Calculated properties

Formula & Symmetry & System & Functional & Conduction band minimum below the vacuum level [eV] & lab value \\
\hline
ZnAl2Te4 & I-4 & (110) surface, ending in half a plane of AlTe2 over Te, from the bulk band edges & r2SCAN+rVV10 & 4.0 & - \\
ordered inverse spinel zinc orthotitanate & - & (110)-oriented surface, top layer a half layer of Zn, then O, from the bulk band edges & r2SCAN & 3.7 & - \\
chalcopyrite ZnGeAs2 & I-42d & (101) surface, ending in half a plane of As over Zn, As and Ge, from the bulk band edges & r2SCAN & 4.1 & ZnGeAs2 (chalcopyrite, I-42d): electron affinity = 4.2 eV \\
Sc$_2$CrF$_8$ & C2/m & (221)-oriented surface, top layer F (out of CrF$_2$), then 2 F, Sc (out of ScF) and ScF, from the bulk band edges & HSE06 & 2.6 & - \\